Computed values

We ran optB86b-vdW on a slab cut parallel to the (010) plane of CoFe (approximately 8 Å thick, {110} in cubic notation) and found that its work function Φ is 5.11 eV. We ran DFT (PBE) on hexagonal HfMoN₂(11-20) surface (P-6m2, #187) (film thickness 3.6 Å) and found that its work function Φ is 3.17 eV. We ran DFT (PBEsol) on trigonal WTiN₂(10-10) surface (P-3m1, #164) (film thickness 7.3 Å) and found that its work function Φ is 4.39 eV. We ran r2SCAN meta-GGA on a (11-20) film of CrB2 (about 7 Å thick, with W for the outermost Cr) (remark: doubtful) and found that its work function Φ is 5.11 eV.